crystal	space group	case	functional	computed energy band gap [eV]
UNiSb	P63/mmc	-	PBEsol+SOC	0.00
Ag2Al2S3Te	C2	+1.6% uniaxial strain along [001], other dimensions held	evGW0@r²SCAN	2.88
BeZnSn2As4	I-4	-	HSE12s	1.22
Co2Pd2Ni3	No. 8	+1.5% shear, axes [010] and [100]	hybrid DFT (HSE06)	0.00